Simulation summary

With rev-vdW-DF2, we obtain for the reaction Ru(cod)(CO)2* → Ru(CO)2* + cod* on Ru(0001) (cod: 1,5-cyclooctadiene) (remark: a much lower path may exist; DFT didn't follow the whole path; the saddle is mainly another motion than the bond's breaking) a Ru–C distance in the transition state, breaking bond of 2.58 Å, an abs(ν$_{imag}$) at the TS, rigid slab of 47 1/cm, a net Bader charge of the adsorbate at the transition state of -0.57 e and a ZPE correction to E$_{a}$,fwd of -0.15 eV.